3-layer WS$_{2}$ with AbA CaC AbA stacking, sites lettered from the bottom, anions in capitals, doped by two symmetric gates, carriers at 300 K, atoms held fixed, steps are vacuum above minus below, each extrapolated to the plane midway between the outermost atoms
functional: rev-vdW-DF2
remark: the same calculation in r2SCAN+rVV10 missed its lab check
electrostatic potential jump at a sheet hole density of 3×10¹³ cm⁻²: 0.0 mV
electrostatic potential jump at a sheet hole density of 1×10¹³ cm⁻²: 0.0 mV
electrostatic potential jump at a sheet hole density of 0.3×10¹³ cm⁻²: 0.0 mV
Δφ at zero carrier concentration: 0.0 mV
potential step at an electron density of 0.3×10¹³ cm⁻²: 0.0 mV
potential step at an electron density of 1×10¹³ cm⁻²: 0.0 mV